Computed values

Calculations on cubic Ru₄ZnSi₃ (No. 229) with DFT-r2SCAN yield a ΔE_f of -0.51 eV per atom.
With DFT-r2SCAN, we obtain for orthorhombic Fe₈AuB₈ (No. 59) a theoretical density of 8.27 g cm⁻³, an energy relative to competing phases of 14 meV/atom, an E_coh per atom of 5.55 eV per atom and a D(E_F) of 0.46 per eV per atom.
Calculations on rhombohedral Pd₂Pt₅Hg₂Bi₄Te₂ (No. 166) with DFT-r2SCAN yield a K_0 of 104 GPa.
With DFT-r2SCAN, we obtain for trigonal Hf₂In₂N (No. 164) a net spin moment of 0.00 μB/atom.